formula; symmetry; case; experiment; functional; result
filled skutterudite Fe₄BaP₁₂; -; -; -; DFT (r2SCAN); "ρ 4.96 g/cc; energy relative to competing phases 82 meV per atom; cohesive energy of the solid 4.04 eV atom⁻¹; Fermi-level density of states 0.35 per eV per atom"
Cu₂ZrP₂; P3̄m1; -; -; DFT (r2SCAN); "ρ 6.04 g/cc; energy relative to competing phases -79 meV per atom; cohesive energy of the solid 4.83 eV atom⁻¹; Fermi-level density of states 0.11 per eV per atom"
CsCl-type AlOs; -; -; density = 13.288 g/cm³ (X-ray); DFT (r2SCAN); "ρ 13.40 g/cc; energy relative to competing phases 30 meV per atom; cohesive energy of the solid 6.30 eV atom⁻¹; Fermi-level density of states 0.62 per eV per atom"
YZrN; R-3m; no spin; -; rev-vdW-DF2; "ρ 5.92 g/cc; Fermi-level density of states 0.819 per eV per atom"
Ni₂Co₃Y; P6/mmm; -; -; DFT (r2SCAN); "ρ 7.78 g/cc; energy relative to competing phases 47 meV per atom; cohesive energy of the solid 4.75 eV atom⁻¹; Fermi-level density of states 0.91 per eV per atom"
Mo₂AgO₆; P4/mmm; -; -; DFT (r2SCAN); "ρ 5.81 g/cc; energy relative to competing phases 82 meV per atom; cohesive energy of the solid 5.22 eV atom⁻¹; Fermi-level density of states 0.17 per eV per atom"
Pb₂NaRbSe₃; C2; -; -; r2SCAN+rVV10; "ρ 5.30 g/cc; energy relative to competing phases 79 meV per atom; cohesive energy of the solid 3.19 eV atom⁻¹"
ZrBaO₃; Pnma; -; ZrBaO3 (Pm-3m): density = 6.26 g/cm³ (pycnometry); DFT (r2SCAN); "ρ 5.88 g/cc; cohesive energy of the solid 6.68 eV atom⁻¹"
Al₄BiSe₅; Amm2; -; -; r2SCAN+rVV10; "ρ 4.51 g/cc; energy relative to competing phases 19 meV per atom; cohesive energy of the solid 3.91 eV atom⁻¹"
FeCoSi; Pnma; -; -; DFT (r2SCAN); "ρ 7.16 g/cc; energy relative to competing phases 193 meV per atom; cohesive energy of the solid 4.88 eV atom⁻¹; Fermi-level density of states 0.47 per eV per atom"
BiPbO₂F; P4/nmm; -; -; optB86b-vdW; ρ 8.95 g/cc
BaMgSnS4; I-4; -; -; r2SCAN+rVV10; "ρ 3.52 g/cc; cohesive energy of the solid 4.24 eV atom⁻¹"